Simulation summary

Ge7Si7C2 [Cm], neutral point defect H_i, calculated in a cell of 32 atoms
functional: HSE06
remark: doubtful
net spin moment of the cell: 0.000 μB
largest spin moment on one atom: 0.001 μB

MgSc3Au2 [Pmc21], Sn substituting for Mg, 1 in 4
functional: mBEEF
remark: doubtful: it includes the strain energy of another functional's geometry
substitution energy: -0.23 eV

Li2MgCdBi2 [P-4m2], point defect Ag_Mg, substitution level 1/4
functional: GGA-PBEsol
substitution energy: 1.01 eV

AgCu [R-3m], (11-20) surface plane, 8.3-Å-thick slab
functional: HSE06
work function: 4.07 eV